Q: What does rev-vdW-DF2 give for the reaction AlBrCl* → AlBr* + Cl* on Al/Sc-terminated Al3Sc(111) (remark: this method missed its lab check)?
A: The activation barrier from the adsorbed reactant is 0.20 eV.

Q: What does r2SCAN+rVV10 give for Hf(OEt)4 adsorbed on 4H-SiC(0001), with one OH on each top Si atom (coverage 0.56 per nm², reacted: HfC8H21O4 (with H from the surface, on O)) (remark: not checked against measurements; an idealized termination; counts from the monomer, though the vapour can be largely dimers; other products may be lower)?
A: The reactive adsorption energy from the gas (negative if exothermic) is -1.98 eV.

Task: estimate the r2SCAN result for a Si dangling bond (backed by two Si and one O) with added H near the interface of HfO2/nitrided SiO2 on Si(001) (0.4 Å into the Si from interface 1, the upper (001) face of Si against SiO2) (remark: one site in one model; a lower structure may be missing; the same calculation in HSE06 missed its lab check).
Answer: binding energy (positive if bound) relative to a free H atom (charge 0 before and after) 3.65 eV, binding energy (positive if bound) relative to a free H atom (Fermi level at the VBM of Si) 3.64 eV, binding energy (positive if bound) relative to a free H atom (Fermi level at mid-gap of Si) 3.65 eV and binding energy (positive if bound) relative to a free H atom (Fermi level at the CBM of Si) 3.65 eV

Task: estimate the r2SCAN-D4//ωB97X-D3(BJ) result for the gas-phase dissociative electron attachment e⁻ + InH2(SiMe3) → InH2 + SiMe3⁻ (remark: not checked against measurements).
Answer: thermochemical threshold energy at 0 K 1.77 eV

Task: estimate the transition-state theory on optB88-vdW//r2SCAN+rVV10 (no better than guessing on published processes) result for the initial uptake of bis(ethylcyclopentadienyl)ruthenium after the inhibitor acetic acid (100 Pa; a full layer wherever it stays) on bare Ru(0001) versus amorphous Si3N4 with 4.3 NH2 and 4.3 NH per nm² (precursor at 10 Pa) (remark: r2SCAN+rVV10 missed its lab check on sticking probabilities; first steps on ideal surfaces, not a film's selectivity; one patch of a glass that a learned potential made; the slab has a lower form; this approach missed its lab check on selectivity; uptake on Ru(0001) is rough; uptake on Si3N4 may be too low).
Answer: log10 of the uptake rate on Ru(0001) over that on Si3N4 (150 °C) -15.2, log10 of the uptake rate on Ru(0001) over that on Si3N4 (250 °C) -12.3 and log10 of the uptake rate on Ru(0001) over that on Si3N4 (350 °C) -10.4

Q: What does scalar-relativistic r2SCAN give for an isolated pair of neutral Si and Pd atoms (lowest electronic state found)?
A: The highest occupied orbital energy (0.5 Å apart) is -5.73 eV, the highest occupied orbital energy (0.6 Å apart) is -6.25 eV, the highest occupied orbital energy (0.7 Å apart) is -5.75 eV, the highest occupied orbital energy (0.8 Å apart) is -5.07 eV, the highest occupied orbital energy (0.9 Å apart) is -4.86 eV and the highest occupied orbital energy (1 Å apart) is -4.33 eV.

Q: What does ωB97X-D3(BJ) give for gaseous CHF3 (name: trifluoromethane)?
A: The zero-point energy is 0.692 eV, the lowest harmonic wavenumber is 506 cm-1 and the highest harmonic wavenumber is 3150 cm-1.

Task: estimate the rev-vdW-DF2 result for MoO(OH)* + H* -> MoO* + H2O* on Mo (110) (remark: the saddle is only one stage's, and another may be higher; DFT didn't follow the whole path).
Answer: Mo-O distance in the transition state (breaking bond) 3.47 Å, O-H distance in the transition state (forming bond) 0.99 Å, magnitude of the transition state's imaginary frequency (rigid slab) 168 cm-1, net Bader charge on the adsorbate in the transition state -0.99 e and zero-point correction to the forward barrier 0.07 eV